First-principles data

* hexagonal Sc₃In [P6₃/mmc, #194], Pb substitutional on In, 16.7% Pb: DFT-PBE (remark: doubtful) DOS within ~0.4 eV of EF 1.431 states/eV per atom
* Pt₃Pd₂(001) [C2/m, #12], 13.1 Å film: DFT-r2SCAN vacuum work function 4.8 eV
* AlB5N6 [Cm], sheet, 1 layer: r2SCAN+rVV10 (remark: doubtful: it includes the strain energy of another functional's geometry) formation energy -1.2 eV/atom
* Mo₄FeCoB₄ [P4/m, #83]: PBE+D2 (remark: doubtful: it includes the strain energy of another functional's geometry) formation energy -0.4 eV/atom
* GeSi₅(100) [Imm2, #44], 7.8 Å film, hydrogen-capped: DFT-PBEsol conduction band minimum below the vacuum level 3.6 eV
* Pt₂SSeTe₂ [Pm, #6], As substitutional on S, 25% As: PBE+D3(BJ) DOS within ~0.4 eV of EF 0.297 states/eV per atom
* SrCa₃Pd₄In₂ [P1, #1]: SevenNet-0 (machine-learned potential) formation energy -0.7 eV/atom
* tetragonal PbTiO₃ [P4mm, #99]: DFT-PBE calculated maximum gap around the Fermi energy 1.691 eV, calculated HOMO-LUMO gap 1.691 eV